Relaxed structures from a DFT study of the aqueous cleavage of the Sn-O bond of SnF3-OSi(OH)3 (a cluster model of a silicate of Sn) by acid hydrolysis with H3O⁺; 3 further explicit waters, hydrolysis

They can include metastable forms and fragments. Learned potentials proposed many of the starting structures.

The reactants' complex (3 F, 12 H, 8 O, 1 Si and 1 Sn atoms, charge +1, singlet), relaxed in B3LYP-D4 in a continuum of water:
25
pbc="F F F"
O -1.149 1.761 1.184
Si 0.201 0.988 1.738
O 1.156 2.155 2.351
O -0.16 -0.162 2.865
O 0.809 0.187 0.49
Sn 0.769 -1.651 -0.296
F 0.662 -3.464 -1.069
F -1.221 -1.493 -0.665
F 2.699 -1.919 0.037
O 1.197 -0.802 -2.208
O -1.995 0.903 -1.121
O -0.042 1.48 -2.73
O 0.317 -2.472 1.657
H -1.625 2.411 1.723
H 1.955 1.911 2.844
H -0.475 0.06 3.754
H 0.481 2.253 -2.455
H 0.742 0.066 -2.442
H 1.117 -1.394 -2.977
H -1.758 1.334 -0.234
H -1.814 -0.079 -0.99
H -1.29 1.211 -1.788
H -0.267 1.631 -3.664
H 0.055 -1.751 2.299
H -0.365 -3.167 1.696

The products' complex (3 F, 12 H, 8 O, 1 Si and 1 Sn atoms, charge +1, singlet), relaxed in B3LYP-D4 in a continuum of water:
25
pbc="F F F"
O -1.82 -0.592 -1.09
Si -1.095 -0.211 -2.521
O 0.334 -0.958 -2.715
O -1.953 -0.63 -3.831
O -0.922 1.419 -2.319
Sn 1.19 1.053 1.123
F 2.905 2.009 1.048
F 0.596 2.069 2.697
F 1.665 0.01 -0.501
O -0.635 -0.036 1.251
O 2.048 -0.426 2.409
O 0.208 2.444 -0.158
O 0.115 -2.181 2.664
H -2.177 -1.488 -0.974
H 0.986 -0.766 -2.01
H -2.857 -0.3 -3.952
H -0.588 1.944 -3.065
H -1.102 -0.231 0.387
H -0.552 -0.898 1.75
H 2.925 -0.768 2.155
H 1.449 -1.215 2.596
H -0.394 3.077 0.275
H -0.261 2.087 -0.976
H -0.254 -2.372 3.543
H 0.188 -3.039 2.213
